First-principles data

At the DFT-r2SCAN level, Ni diffusion along the Rh(111)/Al-terminated α-Al2O3(0001) coincidence interface (matched at 3:1 surface cells, rotated by 30°, Al2O3 strained by -2.2% and -2.2%) (remark: this method missed its lab check; an idealized interface; the cell's two interfaces act on each other across the thin layer) shows a segregation energy from its most stable site in bulk Rh (negative if bound) of -0.26 eV.

According to RPBE, Mg diffusion along the Σ11 (113)[1-10] symmetric tilt grain boundary in fcc Rh (remark: the same calculation in r2SCAN missed its lab check) has a segregation energy from its most stable site in bulk Rh (negative if bound) of -0.21 eV.